DFT results

bilayer of α-In2Se3-type Al2Te3 (fourfold side down) in AbBcA CaAbC stacking, sites lettered from the bottom, anions in capitals; r²SCAN+rVV10 (remark: not checked against measurements; rough, as the gap is nearly or fully closed); valence band maximum relative to the vacuum above (at 0.26 of the way from Γ to M): -5.858 eV; share of the valence band maximum on layer 1 from the bottom: 0.00 %; share of the valence band maximum on layer 2 from the bottom: 100 %; conduction band minimum relative to the vacuum above (at M): -5.813 eV; share of the conduction band minimum on layer 1 from the bottom: 98 %; share of the conduction band minimum on layer 2 from the bottom: 2 %
ZrSSe monolayer on a GaSe monolayer in AbbA CbA stacking, with ZrSSe ordered S-Zr-Se from the bottom, sites lettered from the bottom, anions in capitals, strained to a common lattice; LDA (remark: not checked against measurements); valence band maximum relative to the vacuum above: -6.005 eV; conduction band minimum relative to the vacuum above: -5.486 eV
AbC–BaaB-stacked antiparallel van der Waals heterobilayer of GaSe-type AlS on PtS2, sites lettered from the bottom, anions in capitals, strained to a common lattice; rev-vdW-DF2 (remark: not checked against measurements); valence band maximum relative to the vacuum above: -6.096 eV; conduction band minimum relative to the vacuum above: -4.627 eV
a parallel bilayer of MoSi2N4 in AbBcBbA BcCaCcB stacking, at +4% biaxial strain, sites lettered from the bottom, anions in capitals; r²SCAN+rVV10 (remark: not checked against measurements); valence band maximum relative to the vacuum above (at Γ): -4.996 eV; share of the valence band maximum on layer 1 from the bottom: 97 %; share of the valence band maximum on layer 2 from the bottom: 3 %; conduction band minimum relative to the vacuum above (at K): -4.109 eV; share of the conduction band minimum on layer 1 from the bottom: 0.00 %; share of the conduction band minimum on layer 2 from the bottom: 100 %
2D ZrOF2 (monolayer, NbOI2 prototype), relaxed from a polar start; r²SCAN (remark: not checked against measurements; it has no polar well); valence band maximum relative to the vacuum above: -7.252 eV; conduction band minimum relative to the vacuum above: -3.236 eV
bilayer of HfSSe (Se-Hf-S from the bottom) on HfS2 in AbC AcB stacking, sites lettered from the bottom, anions in capitals, strained to a common lattice; HSE06 on r²SCAN+rVV10 geometries (remark: not checked against measurements); valence band maximum relative to the vacuum above (at Γ): -6.257 eV; share of the valence band maximum on layer 1 from the bottom: 0.00 %; share of the valence band maximum on layer 2 from the bottom: 100 %; conduction band minimum relative to the vacuum above (at M): -4.846 eV; share of the conduction band minimum on layer 1 from the bottom: 29 %; share of the conduction band minimum on layer 2 from the bottom: 71 %
antiparallel bilayer of H-WTe2 in AbA CbC stacking, sites lettered from the bottom, anions in capitals; rev-vdW-DF2 with spin-orbit coupling (remark: not checked against measurements); valence band maximum relative to the vacuum above (at K): -4.639 eV; share of the valence band maximum on layer 1 from the bottom: 50 %; share of the valence band maximum on layer 2 from the bottom: 50 %; conduction band minimum relative to the vacuum above (at K): -3.840 eV; share of the conduction band minimum on layer 1 from the bottom: 50 %; share of the conduction band minimum on layer 2 from the bottom: 50 %
monolayer of SnS-type Si2SeTe whose upper sublayer holds Si and Se and whose lower sublayer holds Si and Te, relaxed from a polar start; PBEsol with spin-orbit coupling (remark: not checked against measurements; rough, as the gap is nearly or fully closed; another form is lower than the polar one); valence band maximum relative to the vacuum above (at 0.75 of the way from Γ to X): -3.822 eV; conduction band minimum relative to the vacuum above (at 0.15 of the way from X to S): -3.679 eV